crystal	system	theory	remark	result
fluorinated α-Al₂O₃(0001) (5.1 terminal + 5.1 bridging F nm⁻²)	recoil ejection of AlF from the surface, single trajectory, E_recoil = 33.07 eV, AlF with its bridging ligands kicked collectively along the outward normal, 5 Al–O + 2 F–Al bonds to the surface, Al depth 3.24 Å below the top atom, cell area 1.37 nm², 0 K, leaving fragment = kicked atoms + ligands still attached − any lost	r²SCAN molecular dynamics	-	surface-normal kinetic energy of the escaping fragment at 37.67 fs 12.44 eV; surface-normal kinetic energy of the escaping fragment at 44.59 fs 9.58 eV; surface-normal kinetic energy of the escaping fragment at 53.11 fs 6.63 eV; surface-normal kinetic energy of the escaping fragment at 64.49 fs 3.99 eV; surface-normal kinetic energy of the escaping fragment at 78.71 fs 2.07 eV; surface-normal kinetic energy of the escaping fragment at 97.52 fs 1.08 eV
amorphous gallium-zinc oxide (5:1 Ga:Zn)	O atom (bonded to 3 Ga; 3.00 Å from the defect) at an O vacancy (charge +2; the missing O was bonded to 3 Ga; nearest metals Ga at 2.1 Å, Ga at 2.6 Å, Ga at 2.7 Å, Ga at 2.9 Å and Ga at 3.8 Å)	LAK on r²SCAN geometries	such values missed their lab check; a learned potential made the glass; includes a lasting rearrangement of the glass	¹⁷O NMR quadrupolar coupling parameter C_Q 4.04 MHz
(110) superlattice composed of the perovskites SrTiO₃ and SrSnO₃	1/1 cation-layer stacking, stress-free	r²SCAN+rVV10	not checked against measurements	total energy minus the combined energy of 0.5 SrTiO₃ and 0.5 SrSnO₃, each in the perovskite structure 53.1 meV per formula unit
NH₂/Ru(0001) precovered with cod at a density of 1.3 nm⁻²	1.59 nm² cell, cod: 1,5-cyclooctadiene	rev-vdW-DF2	-	closest N(ads)–Ru(surf) contact 2.11 Å; nitrogen–hydrogen bond length in the adsorbate 1.02 Å
amorphous indium-zinc oxide (5:1 In:Zn)	O atom (of a hydroxyl; neighbours In at 2.23 Å (which has 6 O), In at 2.26 Å (5 O), In at 2.28 Å (5 O); H at 0.984 Å; 0.98 Å from the defect) at interstitial H (charge +1; as a hydroxyl; nearest metals In at 2.4 Å, In at 2.6 Å, Zn at 2.8 Å, In at 2.8 Å and In at 2.8 Å)	r²SCAN with a full core hole	such values missed their lab check; a learned potential made the glass	oxygen K-edge absorption threshold shift ΔE relative to the same atom in the absence of the defect 2.17 eV; O K-edge absorption centroid shift relative to the same atom without the defect 1.02 eV
hydroxylated wurtzite ZnO(0001), with 5.6 bridging OH per nm²	C atom (in C4H10Al; bonded to 3 H and C; 4.0 Å above the adsorbate-free surface's top heavy atom) of reacted AlEt3 (split into C4H10Al (on O) and C2H5 (on Zn)), coverage 0.92 per nm²	r²SCAN+rVV10	the slab has an unscreened polarization field; other products may be lower	bond distance R(C–H) 1.09 Å; bond length d(C-C) 1.54 Å
thermal ALD of NiAl on Al-terminated NiAl(100) from Ni(EtCp)2, then Al(N(CH3)2)3, then H2	doses: 10 Pa for 2 s then 100 Pa for 10 s then 100 Pa for 10 s, with 5 s purges	a mean-field microkinetic model on rev-vdW-DF2 (worse than guessing on published processes)	this model missed its lab check; the model has no sink for the precursor's carbon, so any that stays limits growth; the cycles deposit an excess of the co-reactant's metal, with solid C favoured; the co-reactant alone keeps depositing its own metal; not yet steady	net Al deposition per ALD cycle at 200 °C 1.6 atoms/nm²; net Ni deposition per ALD cycle at 200 °C 0.0061 atoms/nm²
interstitial O near the interface of amorphous HfO2 on amorphous InGa3Zn2O8	0.2 Å into the amorphous InGa3Zn2O8 from interface 1, bonded to 1 Hf + 1 O + 1 Zn at charge 0, bonded to 1 Hf + 1 In + 1 Zn at charge -2	HSE06	one site in one model; shallow levels aren't counted; includes a wider rearrangement of the stack; the defect moves or rebonds away from this site; its depth differs with its charge	lowest-formation-energy charge state with the Fermi level at the valence band edge of amorphous InGa₃Zn₂O₈ 0.00 e; q(EF = E_CBM), a-InGa₃Zn₂O₈ -2 e
amorphous indium-gallium oxide (1:5 In:Ga)	O atom (bonded to 1 In and 2 Ga; 2.96 Å from the defect) at an O vacancy with two H 3.9 and 4.1 Å away (charge 0; as two H on metals; the missing O was bonded to 3 Ga; the metals nearest to the vacant site are Ga at 2.1 Å, Ga at 2.1 Å, Ga at 2.8 Å, Ga at 2.9 Å and Ga at 2.9 Å)	HSE06 on r²SCAN geometries	such values missed their lab check; a learned potential made the glass; includes a lasting rearrangement of the glass	¹⁷O NMR quadrupolar coupling parameter C_Q 4.31 MHz
reactant complex of the gas-phase abstraction Rh(MeCp)(chd) + CH3 → Rh(cyclo[CH2CHCHCHCHCH])(MeCp) + CH4	doublet; chd: 1,3-cyclohexadiene	ωB97M-V//ωB97X-D3(BJ)	not checked against measurements	enthalpy relative to the separated reactants at 298 K -36.8 kJ mol⁻¹
amorphous oxide with a metal composition of In:Ga:Zn = 1:3:2	O atom (neighbours Ga at 1.93 Å (which has 5 O), Ga at 1.99 Å (5 O), Ga at 2.03 Å (4 O), In at 2.28 Å (5 O); 2.35 Å from the defect) at an O vacancy (charge 0; the missing O was bonded to 1 In and 2 Ga; nearest metals Ga at 1.6 Å, Ga at 1.8 Å, In at 2.5 Å, Ga at 3.0 Å and Zn at 3.2 Å)	LAK with a full core hole on r²SCAN geometries	such values missed their lab check; a learned potential made the glass	oxygen K-edge absorption threshold shift ΔE relative to the same atom in the absence of the defect -0.58 eV; O K-edge absorption centroid shift relative to the same atom without the defect -0.42 eV
sandwich of m-phase HfO₂(010) between molybdenum (110) slabs (oxygen content raised by 5.6 atoms per nm²)	Mo atom (bonded to 1 N at 1.90 Å and 10 Mo at 2.59 to 3.36 Å; bonded to the added N; in the electrode's outer plane) at N on O's site (1.7 Å into the monoclinic HfO2(010) from the electrode's outer plane) in a stack	PBEsol ΔSCF on r²SCAN geometries	atoms' shifts narrowly missed their lab check; one small model of the interface	Mo 3d5/2 core-electron binding energy (CEBE) from the Fermi level, with one-line calibration to experiment 228.15 eV; Mo 3d XPS chemical shift from the mean line of the electrode interior in the defect-free stack -0.04 eV; initial-state contribution to the Mo 3d core-level shift relative to the mean line position inside the electrode without the defect -0.01 eV; screening term of ΔBE(Mo 3d) vs. avg. BE inside the electrode without the defect -0.03 eV